Within one-shot HSE06 on r2SCAN+rVV10 orbitals and geometries, a free-standing (100) slab of polar orthorhombic (Pca21) ZrO2 with 6 cation layers (c-axis polarization, 1 HCl added to each side of the slab, in-plane cell area 26 Å²) (remark: not checked against measurements; the bare film is only metastable) is found to have an adsorption energy per HCl relative to the bare film (negative if favorable) of -1.350 eV.